Computed values

formula & symmetry & case & theory & atomic volume [Å³/atom] \\
\hline
CoCuIn & P3m1 & +0.5% biaxial strain in the (0001) plane & LDA & 13.3 \\